Computed values

1. amorphous InGaZnO$_{4}$ surface with OH at an areal density of 6.9 nm⁻², Cl atom (bonded to Ga of the surface) of reacted MoO2Cl2 (split into ClMoO2 (on O) and Cl (on Ga)), coverage 0.86 × 10¹⁴ cm⁻²: r²SCAN+rVV10 (remark: one small patch, and a learned potential made the glass; the surface is metastable, as it has a lower form; other products may be lower) Cl(adsorbate)-Ga(surface) bond distance 2.18 Å, height relative to the topmost heavy atom of the surface before adsorption 1.0 Å
2. bare Ir(111), Cl atom (in Cl2Ga; bonded to Ga) of reacted GaCl3 (split into Cl2Ga (on Ir) and Cl (on Ir)), coverage 0.98 per nm²: r²SCAN+rVV10 (remark: other products may be lower) bond length d(Cl-Ga) 2.12 Å, height relative to the topmost heavy atom of the surface before adsorption 4.0 Å